DFT results

Compound & System & Method & Remark & E − 0.875 E(perovskite CaTiO$_3$) − 0.125 E(perovskite LaAlO$_3$) [meV per formula unit] \\
\hline
(La, Al) co-substituted perovskite CaTiO$_3$ (1 La on Ca sites and 1 Al on Ti sites per 8 formula units) & one quasi-random cell, stress-free & DFT (LDA) & not checked against measurements & 31.9 \\